compound; space group; system; expt.; theory; remark; result
Zn3BeO4; P-4m2; -; -; DFT-HSE06; -; calculated direct band gap 3.048 eV
Ga2Ru; Fddd; -; -; DFT-HSE06; -; calculated direct band gap 1.535 eV
Mg3BN3 (magnesium boron nitride); P4/mmm; +2.4% uniaxial strain along [001]; -; DFT-HSE06; -; calculated direct band gap 1.671 eV
GeSi2N4; Fd-3m; at 2.5 GPa; -; PBEsol+D3(BJ); -; calculated direct band gap 3.261 eV
AlB2N3; Imm2; -1% uniaxial strain along [010]; -; DFT-HSE06; -; calculated direct band gap 4.870 eV
CdCu2SiSe4; Pmn21; +2.25% shear strain between [100] and [001]; -; DFT (LDA); -; calculated direct band gap 0.184 eV
Cs4BeSb2; R-3m; -; -; SG4; -; calculated direct band gap 1.436 eV
Y2Ge2O7 (yttrium pyrogermanate); C2/m; -; -; DD-RSH-CAM; -; calculated direct band gap 7.939 eV
GaIrBe4; F-43m; -; -; WC; doubtful: the gap is so narrow that the bands may be crossed or inverted; calculated direct band gap 0.399 eV
Hg2Pb5S6Se; Imm2; -; -; GW (G₀W₀@r2SCAN); -; calculated direct band gap 1.349 eV
TiLaNO2; I212121; -; -; r2SCAN+D3(BJ); -; calculated direct band gap 1.653 eV
PtTiBa2O6; Fm-3m; -; -; DFT-HSE06; -; calculated direct band gap 2.464 eV
zinc-blende CdS; F-43m; -; band gap 2.53 eV (zincblende, 300 K, direct); DD-r2SCANH; -; calculated direct band gap 2.434 eV
CdRb2Cs2P2; R-3m; -; -; DFT-r2SCAN; -; calculated direct band gap 1.176 eV
SnGe5S2Te4; Cm; +2% uniaxial strain along [100]; -; DFT-HSE06; -; "calculated direct band gap 0.696 eV; strain energy Es 1.355 meV per atom; axial stress under uniaxial loading (tensile positive) 0.750 GPa"
In3BP4; Amm2; -; -; r2SCAN+D3(BJ); -; calculated direct band gap 0.335 eV